Task: estimate the DFT-HSE06 result for CrTmTeO6 in No. 163 (remark: 4f levels left out).
Answer: theoretical E_g 4.47 eV

Q: What does DFT-HSE06 give for NiCdCl4 in No. 12?
A: The theoretical E_g is 4.40 eV.

Task: estimate the DFT-HSE06 result for C10H6Cl2N2S2 in No. 2.
Answer: theoretical E_g 3.19 eV

Task: estimate the DFT-HSE06 result for Ta2FeS6 in No. 12.
Answer: theoretical E_g 0.28 eV

Task: estimate the r2SCAN+rVV10 result for Sn2PbBr6 in No. 166.
Answer: theoretical E_g 2.21 eV

Task: estimate the DFT-HSE06 result for Ca2SiN2 in No. 64.
Answer: theoretical E_g 0.00 eV

Q: What does DFT-HSE06 give for UK5O5 in No. 12?
A: The theoretical E_g is 2.35 eV.

Task: estimate the DFT-HSE06 result for Be2Ge2AsP3 in No. 5.
Answer: theoretical E_g 1.48 eV